Computed values

Calculations on rhombohedral ZrNi<sub>4</sub>Ga<sub>2</sub>Al (R-3m) with r²SCAN yield a maximum ρλ over the transport axes of 11.4 ×10⁻¹⁶ Ω m².
Calculations on monoclinic Tl<sub>5</sub>Cu<sub>14</sub>Se<sub>10</sub> (C2/m) with r²SCAN yield a maximum ρλ over the transport axes of 253 ×10⁻¹⁶ Ω m².
Calculations on monoclinic Sr<sub>2</sub>YZrO<sub>6</sub> (P2<sub>1</sub>/c) with r²SCAN yield a maximum ρλ over the transport axes of 63.2 ×10⁻¹⁶ Ω m² and a current spin polarisation P of -100 %.
With r²SCAN, we obtain for orthorhombic Ta3AuN (Cmcm, orthorhombic) a maximum ρλ over the transport axes of 23.9 ×10⁻¹⁶ Ω m².
With r²SCAN+rVV10, we obtain for trigonal TaHS (P-3m1) a maximum ρλ over the transport axes of 409 ×10⁻¹⁶ Ω m².
Calculations on orthorhombic Ti<sub>3</sub>Nb<sub>3</sub>Sb<sub>2</sub> (Pmm2) with r²SCAN yield a maximum ρλ over the transport axes of 15.6 ×10⁻¹⁶ Ω m².
With r²SCAN, we obtain for tetragonal NbZnGa<sub>2</sub> (I-4m2) a maximum ρλ over the transport axes of 16.5 ×10⁻¹⁶ Ω m².
With r²SCAN+rVV10, we obtain for monoclinic Mg<sub>5</sub>InBi<sub>4</sub> (C2/m) a maximum ρλ over the transport axes of 304 ×10⁻¹⁶ Ω m².
Calculations on Nb2Ru5Ge (Pbam) with r²SCAN yield a maximum ρλ over the transport axes of 24.5 ×10⁻¹⁶ Ω m².
Calculations on orthorhombic Ca<sub>3</sub>Au<sub>4</sub>Zn<sub>4</sub> (Immm) with r²SCAN yield a maximum ρλ over the transport axes of 18.6 ×10⁻¹⁶ Ω m².
With r²SCAN, we obtain for Ca8Au2Ga (Cm) a maximum ρλ over the transport axes of 39.8 ×10⁻¹⁶ Ω m².
Calculations on Sc3P2S (Immm) with r²SCAN yield a maximum ρλ over the transport axes of 20.7 ×10⁻¹⁶ Ω m².
With r²SCAN, we obtain for orthorhombic YScCu<sub>4</sub> (Immm) a maximum ρλ over the transport axes of 16.6 ×10⁻¹⁶ Ω m².
Calculations on orthorhombic Cu<sub>3</sub>InS<sub>4</sub> (Pmn2<sub>1</sub>) with r²SCAN yield a maximum ρλ over the transport axes of 32.9 ×10⁻¹⁶ Ω m².
With r²SCAN+rVV10, we obtain for rhombohedral Rb<sub>4</sub>PaNp<sub>3</sub>S<sub>8</sub> (R-3m) a maximum ρλ over the transport axes of 130 ×10⁻¹⁶ Ω m² and a current spin polarisation P of 100 %.
With r²SCAN, we obtain for monoclinic La<sub>3</sub>Ni<sub>2</sub>Ga<sub>4</sub> (C2/m) a maximum ρλ over the transport axes of 32.8 ×10⁻¹⁶ Ω m².
Calculations on orthorhombic TiCu<sub>5</sub> (Cmmm) with r²SCAN yield a maximum ρλ over the transport axes of 19.0 ×10⁻¹⁶ Ω m².
Calculations on BaRuGa2Al (P4/mmm) with r²SCAN yield a maximum ρλ over the transport axes of 24.0 ×10⁻¹⁶ Ω m².
With r²SCAN, we obtain for tetragonal Ca<sub>2</sub>CoRu<sub>3</sub>Ge<sub>4</sub> (P-4m2) a maximum ρλ over the transport axes of 27.3 ×10⁻¹⁶ Ω m².
Calculations on orthorhombic Pd<sub>4</sub>PtSn (Cmmm) with r²SCAN yield a maximum ρλ over the transport axes of 23.5 ×10⁻¹⁶ Ω m².
Calculations on monoclinic La<sub>6</sub>FeRh<sub>2</sub> (P2<sub>1</sub>/c) with r²SCAN yield a maximum ρλ over the transport axes of 37.5 ×10⁻¹⁶ Ω m².
Calculations on tetragonal ScNi<sub>9</sub>Sb<sub>2</sub> (P4/mmm) with r²SCAN yield a maximum ρλ over the transport axes of 62.9 ×10⁻¹⁶ Ω m².
With r²SCAN+rVV10, we obtain for trigonal CaEuAu<sub>2</sub>Bi<sub>2</sub> (P3m1) a maximum ρλ over the transport axes of 404 ×10⁻¹⁶ Ω m² and a current spin polarisation P of -20 %.
With r²SCAN+rVV10, we obtain for tetragonal InSn<sub>2</sub>Bi (I4/mmm) a maximum ρλ over the transport axes of 8.64 ×10⁻¹⁶ Ω m².